Task: estimate the r²SCAN result for monoclinic Ba2CuIn3 [Cm, No. 8].
Answer: states at the Fermi level per eV per atom of its element (Ba 5d) 0.74, states at the Fermi level per eV per atom of its element (Cu 3d) 0.12, states at the Fermi level per eV per atom of its element (In 5s) 0.051 and states at the Fermi level per eV per atom of its element (In 5p) 0.69

Q: What does r2SCAN+rVV10 give for monoclinic PdIrTe4 [P2/m, No. 10]?
A: The resistivity times mean free path along worst axis is 33.5 ×10⁻¹⁶ Ω m².